We ran GLLB-SC on PbCdS2 [P3m1] (at 0.5 GPa) and found that its calculated smallest direct gap is 3.099 eV.